Within r²SCAN, the (100) surface of Mg₃Hf₂TiN₆ in C2/m (19.8 Å film) is found to have an electron affinity (EA) of 2.8 eV.

Within r²SCAN, Br substituting for O in α-AgGaO2 in R-3m (1 in 14) is found to have a substitution energy of 4.3 eV.

Within PBEsol, SnPtO₄ in I4₁md is found to have a cell volume per atom of 11 Å^3/atom.

A neutral nitrogen vacancy in anti-ReO3-type sodium nitride (32-atom cell, N-rich) was studied in r2SCAN+D3(BJ) (remark: doubtful: it includes the strain energy of another functional's geometry), where its ΔE_f equals 0.1 eV.